Formula  Case  Functional  Remark  Energy required for desorption of the etch product [eV]
SrF2(111)  reaction Sr(CO)* + 2 F* → Sr vacancy + SrF2(CO)(g) at a top Sr atom (originally bonded to 7 F), 1.29 nm² cell  rev-vdW-DF2//r2SCAN+rVV10  not checked against measurements  6.10
YF3(010) with a single extra YF3 formula unit  reaction YCl3* → YCl3(g) at the added Y atom (originally bonded to 6 F), 1.66 nm² cell  rev-vdW-DF2//r2SCAN+rVV10  not checked against measurements; a state may be metastable  2.53
(-111) surface of HfF4  reaction Hf(hfac)* + 3 F* → Hf vacancy + HfF3(hfac)(g) at a top Hf atom (originally bonded to 6 F), 1.78 nm² cell  r2SCAN+rVV10  not checked against measurements  3.45
fluorinated bixbyite Y2O3(111) with 3.1 F/nm²  reaction Y(CO)* + 3 F* → Y vacancy + YF3(CO)(g) at a top Y atom (originally bonded to 3 O and 3 F), 1.94 nm² cell  HSE06-D3(BJ)//r2SCAN+rVV10  not checked against measurements; a state may be metastable  8.24